{"compound": "Sc at the Σ3 (111)[1-10] symmetric tilt grain boundary in bcc Mo", "system": "substituting for Mo, 5.82 solute atoms per nm²", "method": "PBEsol + Landauer transport", "remark": "the same calculation in r2SCAN missed its lab check on pure metals' clean boundaries; may not be converged", "specific resistance added to the clean boundary's [fΩ m²]": 0.543, "specific resistance [fΩ m²]": 1.32, "mean electron reflection probability [%]": 62.2, "Landauer conductance per area [×10¹⁵ S/m²]": 0.4725}
{"compound": "Al at the Σ11 STGB (boundary plane (113), tilt axis [1-10]) in fcc Cu", "system": "substitutional (Cu replaced), solute loading 3.14 atoms per nm²", "method": "PBEsol + Landauer transport", "remark": "the same calculation in r2SCAN missed its lab check on pure metals' clean boundaries; may not be converged", "specific resistance added to the clean boundary's [fΩ m²]": 0.0538, "specific resistance [fΩ m²]": 0.119, "mean electron reflection probability [%]": 11.9, "Landauer conductance per area [×10¹⁵ S/m²]": 1.001}
{"compound": "O at the asymmetric 22° grain boundary (10 -9 -1 7)/(5 -11 6 7) in hcp Ru", "system": "lowest arrangement found, 6.75 solute atoms per nm²", "method": "LAK + Landauer transport", "remark": "the same calculation in r2SCAN missed its lab check on pure metals' clean boundaries", "specific resistance added to the clean boundary's [fΩ m²]": 0.267, "specific resistance [fΩ m²]": 0.931, "mean electron reflection probability (incident from the (10 -9 -1 7) grain) [%]": 59.2, "mean electron reflection probability (incident from the (5 -11 6 7) grain) [%]": 60.2, "Landauer conductance per area [×10¹⁵ S/m²]": 0.6414}